crystal  symmetry  theory  formation energy [eV/atom]
hexagonal Hg₂AsF  P6̄m2  PET-MAD-S 1.6 (machine-learned potential)  -0.54